clean W(110), one impact of a neutral 25 eV Xe atom, incidence: normal, aim offset: 0.1 Å from the highest W, impact parameters: 0.10 Å (W, top) and 1.48 Å (W, 2.1 Å below top), slab: 0 K, frame: max. force on projectile by PBEsol on r2SCAN geometries (remark: not checked against measurements; one trajectory, not a mean) → potential energy (relative to the slab at rest and the projectile far away) 15.08 eV